Computed values

compound  space group  system  theory  remark  highest Γ-point phonon frequency [cm^-1]
NaLuS2  R-3m  +1.2% shear strain between [1-100] and [11-20]  PBEsol+D3  without LO-TO splitting  293